Formula	Space group	System	Theory	Computed band gap [eV]
cubic Lu₂AgSn	Fm3̄m, #225	-	HSEsol	0.00
trigonal GaAlNP	P3m1, #156	under uniaxial strain of +3% in the [0001] direction	HSE03	0.00
Ga2AlAs3	I-4m2	at 1.5 GPa	HSE03	1.74
monoclinic ordered Bi₂AsSe₀.₅S₁.₅	Cm, #8	-	HSE06	0.62